Computed values

Within r2SCAN, a FeCo5(010) slab (#65) (thickness t = 10.5 Å) is found to have a mean distance to the nearest neighbour of 2.465 Å, a distance between the film's outermost nuclei of 8.878 Å and a shortest distance between two atoms of 2.431 Å.

an YAuCuIn(110) slab (#216) (thickness t = 7.1 Å) was studied in r2SCAN, where its mean distance to the nearest neighbour equals 2.808 Å, its distance between the film's outermost nuclei equals 5.170 Å and its shortest distance between two atoms equals 2.702 Å.